silver aluminum disulfide (AgAlS2) (Pna21, #33) / DFT (r2SCAN) / strongest infrared line wavenumber 444 cm-1 / integrated molar absorption coefficient of the strongest IR band 398 km/mol / summed IR intensity ΣI_IR 1470 km/mol / max. polar LO freq. 496 cm-1
hexagonal tripotassium bismuthide (P63/mmc, #194) / r²SCAN+rVV10 and r²SCAN / strongest infrared line wavenumber 71 cm-1 / integrated molar absorption coefficient of the strongest IR band 128 km/mol / summed IR intensity ΣI_IR 255 km/mol / max. polar LO freq. 133 cm-1
tetragonal AGS / DFT (r2SCAN) / strongest infrared line wavenumber 314 cm-1 / integrated molar absorption coefficient of the strongest IR band 480 km/mol / summed IR intensity ΣI_IR 1099 km/mol / max. polar LO freq. 390 cm-1
HgAsP (R3m, #160) / r²SCAN+rVV10 and r²SCAN / strongest infrared line wavenumber 339 cm-1 / integrated molar absorption coefficient of the strongest IR band 11.8 km/mol / summed IR intensity ΣI_IR 14.7 km/mol / max. polar LO freq. 428 cm-1
CrScLa2S6 (P21/c, #14) / r²SCAN and PBEsol+U / strongest infrared line wavenumber 231 cm-1 / integrated molar absorption coefficient of the strongest IR band 1223 km/mol / summed IR intensity ΣI_IR 6986 km/mol / max. polar LO freq. 376 cm-1
Mg4B6O12S (I-43m, #217) / DFT (r2SCAN) / strongest infrared line wavenumber 875 cm-1 / integrated molar absorption coefficient of the strongest IR band 13285 km/mol / summed IR intensity ΣI_IR 20699 km/mol / max. polar LO freq. 1157 cm-1
PtCs2H6 (Fm-3m, #225) / DFT (r2SCAN) / strongest infrared line wavenumber 1709 cm-1 / integrated molar absorption coefficient of the strongest IR band 5968 km/mol / summed IR intensity ΣI_IR 6198 km/mol / max. polar LO freq. 1770 cm-1
CaB5O7F3 (Cmc21) / DFT (r2SCAN) / strongest infrared line wavenumber 1025 cm-1 / integrated molar absorption coefficient of the strongest IR band 2298 km/mol / summed IR intensity ΣI_IR 12656 km/mol / max. polar LO freq. 1500 cm-1
clinopyroxene CoCaSi2O6 / r²SCAN+U and HSE06 / strongest infrared line wavenumber 864 cm-1 / integrated molar absorption coefficient of the strongest IR band 1078 km/mol / summed IR intensity ΣI_IR 7110 km/mol / max. polar LO freq. 1130 cm-1
ZnSb2F8 (C2/m, #12) / r²SCAN+rVV10 and r²SCAN / strongest infrared line wavenumber 331 cm-1 / integrated molar absorption coefficient of the strongest IR band 820 km/mol / summed IR intensity ΣI_IR 3955 km/mol / max. polar LO freq. 596 cm-1
AgBSe2 (I-42d, #122) / DFT (r2SCAN) / strongest infrared line wavenumber 578 cm-1 / integrated molar absorption coefficient of the strongest IR band 481 km/mol / summed IR intensity ΣI_IR 1098 km/mol / max. polar LO freq. 596 cm-1
MgTeO4 (P2/c) / DFT (r2SCAN) / strongest infrared line wavenumber 421 cm-1 / integrated molar absorption coefficient of the strongest IR band 693 km/mol / summed IR intensity ΣI_IR 3856 km/mol / max. polar LO freq. 852 cm-1
Rb2SeCl6 (Fm-3m, #225) / r²SCAN+rVV10 and r²SCAN / strongest infrared line wavenumber 268 cm-1 / integrated molar absorption coefficient of the strongest IR band 1559 km/mol / summed IR intensity ΣI_IR 1729 km/mol / max. polar LO freq. 321 cm-1
Cs2S5 (P212121) / r²SCAN+rVV10 and r²SCAN / strongest infrared line wavenumber 497 cm-1 / integrated molar absorption coefficient of the strongest IR band 119 km/mol / summed IR intensity ΣI_IR 511 km/mol / max. polar LO freq. 512 cm-1
CoZnCaF6 (P-31c, #163) / r²SCAN+U and HSE06 / strongest infrared line wavenumber 351 cm-1 / integrated molar absorption coefficient of the strongest IR band 1088 km/mol / summed IR intensity ΣI_IR 2124 km/mol / max. polar LO freq. 504 cm-1
Sr2NiTeO6 (I4/m) / r²SCAN+U and HSE06 / strongest infrared line wavenumber 660 cm-1 / integrated molar absorption coefficient of the strongest IR band 1766 km/mol / summed IR intensity ΣI_IR 6522 km/mol / max. polar LO freq. 754 cm-1